{"compound": "monoclinic F₆Sn₂Sr", "space_group": "C2/c", "method": "r²SCAN", "hydrostatic pressure coefficient of the energy gap [meV/GPa]": -129, "theoretical slope of E_g versus the natural logarithm of volume [eV]": 2.73, "theoretical slope of the minimum direct gap vs. ln(V/V_0) [eV]": 3.66, "bulk modulus −V(∂P/∂V) [GPa]": 21.2}
{"compound": "Ge5TeSe4", "space_group": "C2/m", "method": "r²SCAN", "hydrostatic pressure coefficient of the energy gap [meV/GPa]": -53.1, "theoretical slope of E_g versus the natural logarithm of volume [eV]": 2.73, "theoretical slope of the minimum direct gap vs. ln(V/V_0) [eV]": 2.73, "bulk modulus −V(∂P/∂V) [GPa]": 51.3}